| crystal | symmetry | case | theory | remark | surface energy [J m-2] |
|---|---|---|---|---|---|
| Li2GaGe | #164 | (10-11) surface | PBEsol | - | 0.6 |
| V5Fe10Ga4Ge | #87 | (310) surface | r2SCAN | - | 2.3 |
| GeMoO4 | #2 | (1-10) surface | r2SCAN | - | 1.5 |
| Al3SiBC4 | #160 | (0001) surface | r2SCAN | may be polar | 1.8 |
| LuCr2Ga4 | #139 | (101) surface | PBEsol | - | 1.4 |
| MnIrB | #189 | (20-21) surface | r2SCAN | - | 2.1 |
| CaGaBr3 | #167 | (12-32) surface | r2SCAN | perhaps lowered by a distortion | 0.1 |
| PdPt9 | #83 | (100) surface | r2SCAN | - | 2.0 |
| MgZr2O2N2 | #216 | (311) surface | r2SCAN | - | 1.4 |
| Cu2AuAsS4 | #121 | (213) surface | r2SCAN+rVV10 | - | 0.4 |
| Ba4Mn2Hf2O11 | #131 | (112) surface | r2SCAN | perhaps lowered by a distortion | 1.7 |
| L10 NiPd | P4/mmm | (201) surface | r2SCAN | - | 1.8 |
| V3Zn3C | #227 | (100) surface | PBEsol | - | 2.6 |
| Sc2Mn3Co | #194 | (11-20) surface, spin polarisation off | PBEsol | - | 2.5 |
| HfTi3 | R-3m | (11-20) surface | r2SCAN | - | 1.8 |
| LaFe2Ge2 | #139 | (001) surface | r2SCAN | - | 1.3 |
| monoclinic arsenic telluride | - | (100) surface | r2SCAN | - | 0.1 |
| V3O4 | Fd-3m | (111) surface | r2SCAN | may be polar | 1.7 |
| Ba3SrAl2Os2O12 | #224 | (210) surface | r2SCAN | perhaps lowered by a distortion | 1.5 |
| Ni2Cu | P-3m1 | (01-11) surface | r2SCAN | - | 1.9 |
| Cs6Ba2CaI12 | #148 | (11-20) surface | r2SCAN | - | 0.1 |
| ScZrTa3Os5 | #160 | (10-11) surface | r2SCAN | - | 2.6 |
| Mn2Cu3Ga | R-3m | (20-25) surface | r2SCAN | - | 1.8 |
| LiHoGe | P-62m | (30-31) surface | r2SCAN | - | 1.3 |